Crystal & Symmetry & Case & Functional & Remark & Result \\
\hline
cinnabar-type CdTe & - & (10$\bar{1}$0) facet, 13.3 Å slab & WC & doubtful: it includes the strain energy of another functional's geometry & surface energy 0.44 J/m2 \\
WMoSe2Te2 & Pm & sheet, 3 layers & PBEsol & doubtful & ionization potential 4.96 eV \\
Al$_{5}$GaSb$_{6}$ & Cm & neutral point defect V$_{Sb}$ (site 6 of 6), cell size N$_{atoms}$ = 36 & PBE & doubtful & net spin moment of the cell 0.137 μB; largest spin moment on one atom 0.035 μB \\
CaSr & P4/mmm & (110) facet, 8.6 Å slab & PBEsol & - & surface energy 0.63 J/m2 \\
Ga3AlO6 & Cm & Sn substituting for Ga (site 1 of 3), 11.1% Sn & PBE & - & lattice constant a 12.47 Å; lattice constant b 3.080 Å; lattice constant c 5.918 Å; mean distance from the doped site to its 6 nearest neighbours 2.136 Å; change in volume per atom 4.035 % \\
Au$_{2}$SO$_{4}$ & Fddd & - & HSE06 & - & theoretical smallest direct gap 2.588 eV \\
GaSr$_{2}$SbO$_{6}$ & I4/m & (100) facet, 5.5 Å slab & r2SCAN+D3(BJ) & doubtful: it includes the strain energy of another functional's geometry & surface energy 1.35 J/m2 \\
Mg2SnGeO6 & R3 & neutral Sn vacancy, 40-atom cell & PBEsol & - & mean outward shift of the defect site's first shell of neighbours 0.200 Å; largest shift of a host atom 0.392 Å \\
Al$_{2}$Ga$_{3}$P$_{5}$ & R3m & (11$\bar{2}$0) facet, 7.8 Å slab & r2SCAN+D3(BJ) & doubtful: it includes the strain energy of another functional's geometry & surface energy 1.10 J/m2 \\
Mo$_{3}$SSe$_{3}$Te$_{2}$ & - & neutral point defect V$_{Mo}$ (next to 2 S, 2 Se and 2 Te) in a sheet, cell size N$_{atoms}$ = 27 & HSE06@PBE & doubtful: the step to a band edge, which was taken from another method's bands, may not hold here & ionization potential 5.14 eV \\
GeSi$_{2}$N$_{4}$ & R3m & - & LDA & - & lattice constant a 5.551 Å; lattice constant c 13.67 Å; density 5.048 g/cm³; mean distance to the nearest neighbour 1.836 Å; mean distance from Ge to its 4 nearest neighbours 1.893 Å \\
Mo$_{2}$P$_{2}$O & R$\bar{3}$m & - & LDA & - & theoretical band gap 0.00 eV \\
In3GaS4 & - & sheet & PBEsol & - & formation energy -0.55 eV/atom \\
RbAuI3 & C2/m & - & revTPSS & - & hole mass (harmonic mean over directions) 0.429 m_e \\
TiNbSr$_{2}$O$_{6}$ & P4/mmm & neutral point defect V$_{O}$ (next to 2 Ti), cell size N$_{atoms}$ = 30 & PBEsol & - & density of states within about 0.4 eV of the Fermi level 0.315 states/eV per atom \\
CuPt-ordered AlGaAs$_{2}$ & - & (11$\bar{2}$0) facet, 12.2 Å slab & r²SCAN & - & electron affinity 4.12 eV \\